{"compound": "EuCuBi", "space_group": "P63/mmc, hexagonal", "method": "r²SCAN+rVV10", "ΔH_f [eV per atom]": -0.63}
{"compound": "Li2MnSe2", "space_group": "R-3m, rhombohedral", "method": "r²SCAN+rVV10", "ΔH_f [eV per atom]": -1.15}